Calculated properties

gas-phase reaction VCp2 + NH3 → VCp(NH2) + CpH / PBE0-D3(BJ) (remark: not checked against measurements; the saddle lies below the separated products; the barrier from the reactants' complex may be much higher) / single-step enthalpy of the transition state relative to separated reactants at 298 K 150.6 kJ/mol / S(TS) − ΣS(separated reactants) at 298 K and 1 bar, one step -118 J/(mol K)
zinc-blende gallium(III) arsenide, silicon-oxygen pair (Si$_{Ga}$–O$_{As}$), charge +2, atom: Ga with 1 O at 1.99 Å and 3 As at 2.45 to 2.56 Å, 2.0 Å from the defect / r2SCAN / Ga Bader charge q (ground state) 0.93 e / Ga Bader charge variation ΔQ with respect to the perfect lattice 0.26 e
SnP in I4mm, (100) top surface, current along [010], single crystal with fully diffuse surfaces / r2SCAN + a Boltzmann size-effect model (remark: not checked against measurements; its bulk resistivity comes from a calculation that missed its lab check) / thin-film resistivity at 295 K and 5 nm thickness 20.8 μΩ-cm / thin-film resistivity at 295 K and 10 nm thickness 13.4 μΩ-cm / thin-film resistivity at 295 K and 20 nm thickness 9.49 μΩ-cm
O_i defect in amorphous In-Ga-Zn oxide, cation ratio In:Ga:Zn = 4:2:3, at a site where it rests at charge 0 as a peroxide ion, with O bonded to In at 2.12 Å, In at 2.20 Å, In at 2.55 Å, and O bonded to Zn at 1.94 Å, In at 2.18 Å, Ga at 2.23 Å, Fermi level at the conduction band minimum, against ½O2 / DD-PBE0 (remark: a learned potential made the glass; not checked against measurements, and a related check on crystals missed; one site in one model) / ΔE$_f$ (charge 0) 0.86 eV
amorphous SiO$_2$ with 4.1 OH groups/nm², C atom (in a molecule with no bond to the surface; bonded to O and Ru; one of 2 alike) of intact adsorbed RuCpEt(CO)2, surface concentration Γ = 0.69 nm⁻² / HSE06 ΔSCF on r2SCAN+rVV10 geometries (remark: not checked against measurements; one small patch, and a learned potential made the glass; the surface is metastable, as it has a lower form) / core-level C 1s binding-energy shift (relative to C bonded to O and Ru in gaseous RuCpEt(CO)2) -0.52 eV
model Ru native oxide: disordered RuO$_2$ overlayer on Ru(0001), 3.8 OH per nm², reaction [C4H9S]* + Ru(tmm)(CO)3 → [C4H9S]Ru(tmm)(CO)2* + CO (Ru(tmm)(CO)3 = tricarbonyl(trimethylenemethane)ruthenium) at a full inhibitor layer of butanethiol (bound by BuSH + OH* → C4H9S* + H2O; 3.8 per nm²), less one molecule per cell,, simulation cell cross-section 1.57 nm² / optB88-vdW//r2SCAN+rVV10 (remark: not checked against measurements; its electronic state is in doubt; one patch of a glass that a learned potential made; the reference layer relaxed to a lower form) / E(adsorbed products) − E(separated reactants) 0.44 eV / ΔE$_r$ for non-interacting reactants going to non-interacting products 0.76 eV
NH$_2$/NH-terminated amorphous Si$_3$N$_4$ (4.3 NH$_2$/nm², 4.3 NH/nm²), reaction N-H* + HfCl4 → N-HfCl3* + HCl at a full inhibitor layer of 1,2-ethanedithiol (bound by ethanedithiol + NH2* → C2H5S2* + NH3; 3.4 per nm²), simulation cell cross-section 1.16 nm² / HSE06-D3(BJ)//r2SCAN+rVV10 (remark: not checked against measurements; from a constrained structure, not a true saddle; its edge-sharing tetrahedra may be unusually reactive; one patch of a glass that a learned potential made; the reference layer relaxed to a lower form; the slab has a lower form) / saddle-point energy relative to the isolated reactants 0.61 eV / E$_a$ from the adsorbed state 1.94 eV / TS energy on the inhibited surface relative to that on the uninhibited surface, each at its best site 2.10 eV
F at the bcc Mo Σ3(110) twist grain boundary, A = 0.84 nm² per solute / r2SCAN (remark: only its sign was checked against measurements) / Rice-Wang strengthening energy per solute atom (positive = strengthening, negative = embrittling), solute in its most stable site on either fracture surface -4.44 eV / change in work of separation per unit area (solute at its most stable site on either fracture surface) -0.84 J/m2
a-SiO$_2$ with OH:Si = 1:6 (Si$_{36}$O$_{75}$H$_6$ cell), reaction Si-O + HF → Si-F + H-O of one molecule with one Si-O bond, scission of a representative 1.62 Å bond, with 4 O around the attacked silicon and 2 Si subtending 142° at the leaving oxygen / rev-vdW-DF2 on r2SCAN+rVV10 geometries (remark: barely checked against measurements; the glass is a bond-switching model; probably about 0.2 eV too low, to judge by coupled cluster on molecules) / saddle-point energy (isolated molecule + pristine glass taken as zero) 0.88 eV / ΔE‡ relative to the molecule's lowest minimum beside the bond 1.38 eV
polar orthorhombic (Pca2_1) Hf$_{0.5}$Zr$_{0.5}$O$_2$, Ga on 6.25% of cation sites, Sc on 6.25% of cation sites, compensating O vacancies on 3.12% of O sites, fully relaxed, single Hf$_{14}$Zr$_{14}$Ga$_2$Sc$_2$O$_{62}$ SQS / r2SCAN+rVV10 (remark: not checked against measurements; a more distorted form of the stress-free polar phase is lower) / lattice parameter a 5.242 Å / unit-cell dimension along the b axis 5.036 Å / c-axis lattice parameter 5.063 Å
α-As2Te3 in C2/m, Cr on As's site, on the 4i site with 6 Te neighbours at a mean 2.87 Å / r2SCAN+rVV10 / Bader charge of the Cr atom in charge state 0 1.00 e
gas-phase ion-pair formation e⁻ + AsH2(NHMe) → AsH2⁻ + NHMe⁺ (rearranged) + e⁻ / PBE0-D3(BJ)//ωB97X-D3(BJ) (remark: not checked against measurements) / minimum energy thermochemically required for the reaction at 0 K 7.36 eV